At the HSE06 level, Ca$_{2}$Nb$_{2}$SnGe (Cmcm) (+0.5% uniaxial deformation along [010]) shows a calculated bandgap energy of 0.00 eV.
At the PBEsol level, half-Heusler ErNiBi (F-43m) shows a N(E) within ~0.2 eV of E$_{F}$ of 2.703 states/eV per atom, an average Fermi velocity of 0.589 10⁵ m/s, a near-E$_{F}$ spin polarization of -91.78 %, a G$_{VRH}$ of 46.38 GPa, a VRH Young's modulus of 116.8 GPa and an elastic stiffness c11 of 163.7 GPa.
According to HSE06, Pt$_{2}$Zn (Fd-3m) has a volume of 16.7 Å³ per atom.
According to rev-vdW-DF2, CuMoSe$_{3}$Te (Pm) has a density of 6.658 g/cm³, a mean distance to the closest neighbouring atom of 2.498 angstrom, a cell length a of 6.175 angstrom, a cell length b of 3.455 angstrom, a c-axis lattice parameter of 6.263 angstrom and a conventional-cell β of 102.0 °.
According to PBEsol, Cs$_{2}$H$_{2}$SSe (P-1) (P-1 chemical order, 0% hetero-pairs) (remark: doubtful: a label or description may not fit the structure that was computed) has a volume of 31.0 Å³ per atom.
At the PBEsol level, Cu2NCl (P-6m2) shows a total magnetic moment per atom of 0.21 μ_B/atom.
At the HSE06 level, BaLa$_{2}$Nb$_{2}$O$_{9}$ (I4/mmm) shows a cell length a of 3.971 angstrom, a c-axis lattice parameter of 25.09 angstrom, a density of 6.254 g/cm³, a mean distance to the closest neighbouring atom of 2.116 angstrom, a smallest first-neighbour distance of oxygen of 1.825 angstrom and a longest O–neighbour distance in the first coordination sphere of 2.343 angstrom.
According to PBEsol+SOC, Nb$_{2}$Fe$_{3}$Co (P6$_{3}$/mmc) has a total magnetic moment per atom of 0.37 μ_B/atom.